Ti2PdSi2 (space group C2/m) by hybrid DFT (HSE06) → mean density of states in a window of roughly ±0.4 eV centred on EF 0.434 states/eV per atom
SrAuSi (space group P63/mmc), neutral silicon-on-gold antisite defect, 24-atom cell, from the pure elements by DFT (r2SCAN) → formation enthalpy 0.0 eV